With hybrid DFT (HSE06), we obtain for tetragonal MgScNO in P4/mmm (P = 3 GPa) a theoretical direct gap Eg,dir of 1.999 eV.
Calculations on monoclinic barium strontium germanide BaSr7Ge16 in Pm with DFT (r2SCAN) yield a theoretical direct gap Eg,dir of 0.743 eV.
Calculations on rhombohedral CuSiSbS in R3m with HISS yield a theoretical direct gap Eg,dir of 1.996 eV.
With r2SCANh, we obtain for Ca2LaNbO6 in R3 (-1% biaxial strain in the (0001) plane) a theoretical direct gap Eg,dir of 5.167 eV.
Calculations on rhombohedral CaYSbS in R3m with hybrid DFT (HSE06) (remark: doubtful) yield a theoretical direct gap Eg,dir of 1.210 eV.
With hybrid DFT (HSE06), we obtain for monoclinic CdHg3SSeTe2 in Cm a theoretical direct gap Eg,dir of 0.295 eV and a hole effective mass (harmonic mean over directions) of 0.079 m_e.
With DFT (r2SCAN), we obtain for K2PtO2 in Cmc21 a theoretical direct gap Eg,dir of 2.228 eV.
With DD-r2SCANH, we obtain for hexagonal potassium beryllium antimonide KBeSb in P63/mmc a theoretical direct gap Eg,dir of 2.080 eV.
With hybrid DFT (HSE06), we obtain for monoclinic LaAlSeS in Pm a theoretical direct gap Eg,dir of 1.372 eV.
With DFT (LDA), we obtain for trigonal sodium indium tin fluoride NaInSnF6 in P312 (biaxial ε∥ = +0.5%, (0001) plane) a theoretical direct gap Eg,dir of 3.449 eV.
Calculations on 4H-silicon carbide (biaxial ε∥ = -0.5%, (10-10) plane) with hybrid DFT (HSE06) yield a theoretical direct gap Eg,dir of 4.392 eV. When unstrained SiC (3C, F-43m) is measured, the smallest direct gap is 5.8 eV (X5v-X1c critical point transition, assigned with band calculation, reflectivity).
Calculations on cubic CsRbNaAlH6 in F-43m (biaxial ε∥ = +1%, (001) plane) with HLE16 yield a theoretical direct gap Eg,dir of 3.683 eV.